First-principles data

We ran DFT-PBEsol on the (11-20) facet of CaNbB4 [P6/mmm] (9.3 Å thick film) and found that its WF is 3.64 eV. We ran DFT-PBEsol on Zn3SiGe2C3S3 [P31m] and found that its mh* (harmonic average over directions) is 0.506 m0, its shear modulus (VRH average) is 77.81 GPa, its isotropic Young's modulus in the Voigt–Reuss–Hill (VRH) scheme is 193.1 GPa, its highest Γ-point phonon frequency of the simulation cell is 703.4 cm⁻¹, its ΔE_mix vs. P3m1 ZnGeCS and P3m1 ZnSiCS is -3.681 meV atom⁻¹ and its VRH Poisson's ratio is 0.241. We ran rev-vdW-DF2 on a Hf dopant on a Zr site (Hf_Zr) in ZrTiN [Pmmn] (Hf doping level: 12.5%) and found that its N(E) within ~0.4 eV of EF is 0.706 states/eV per atom. We ran hybrid DFT (HSE06) on Mo2Ge3 [C2/m] and found that its N(E) within ~0.4 eV of EF is 0.385 states/eV per atom.